Simulation summary

Q: What does transition-state theory on rev-vdW-DF2//r²SCAN+rVV10 give for MoF6 adsorbed on chlorinated monoclinic HfO2(-111), with 2.3 terminal Cl and 6.9 bridging Cl per nm² (1.31 nm² cell, gas at 10 Pa) (remark: not checked against measurements; includes the strain of a crowded layer)?
A: The log10 θ$_{eq}$ of the intact molecule at 250 °C, neglecting reactions is -9.7.

Task: estimate the transition-state theory on r²SCAN+rVV10 result for tris(acetylacetonato)rhodium adsorbed on clean (100) surface of TiN (lateral cell area 1.78 nm², under 10 Pa of gas) (remark: not checked against measurements; crowded by its periodic images; the adsorbed molecule has a nearly broken bond).
Answer: log10 θ$_{eq}$ of the intact molecule at 250 °C, neglecting reactions 0.0

Q: What does transition-state theory on rev-vdW-DF2//r²SCAN+rVV10 give for bis(ethylcyclopentadienyl)ruthenium adsorbed on a full inhibitor layer of pinacolborane (bound by HBpin → BC6H12O2* + ½ H2; 2.5 per nm²) on bare Ru(0001) surface (lateral cell area 1.57 nm², under 10 Pa of gas) (remark: not checked against measurements; with estimated vibrations)?
A: The log10 θ$_{eq}$ of the intact molecule at 250 °C, neglecting reactions is -9.9.

Task: estimate the transition-state theory on optB88-vdW//r²SCAN+rVV10 result for methoxo(methyl)bis(methylcyclopentadienyl)hafnium adsorbed on a full inhibitor layer of aniline (bound by aniline → C6H6N* + ½ H2; 2.7 per nm²), less one molecule per cell, on bare W(110) surface (lateral cell area 1.48 nm², under 10 Pa of gas) (remark: not checked against measurements; with estimated vibrations).
Answer: log10 θ$_{eq}$ of the intact molecule at 250 °C, neglecting reactions -3.4

Task: estimate the transition-state theory on ωB97M-V//r²SCAN+rVV10 result for HCl adsorbed on a full inhibitor layer of acetic acid (bound by AcOH + OH* → C2H3O2* + H2O; 0.7 per nm²) on methylated amorphous SiO$_2$ as a model for SiOCH, with 2.8 Si–CH$_3$ nm⁻² and 1.4 OH nm⁻² (lateral cell area 1.45 nm², under 10 Pa of gas) (remark: r2SCAN+rVV10 missed its lab check on layers' densities and losses; one patch of a glass that a learned potential made; the slab may have a lower form).
Answer: log10 θ$_{eq}$ of the intact molecule at 250 °C, neglecting reactions -7.4

Q: What does transition-state theory on r²SCAN+rVV10 give for HfCl4 adsorbed on a full inhibitor layer of pinacolborane (bound by HBpin → BC6H12O2* + ½ H2; 2.7 per nm²), less one molecule per cell, on bare Cu(111) (1.48 nm² cell, gas at 10 Pa) (remark: not checked against measurements; the inhibitors move aside, over an unknown barrier; with estimated vibrations)?
A: The log10 θ$_{eq}$ of the intact molecule at 250 °C, neglecting reactions is 0.0.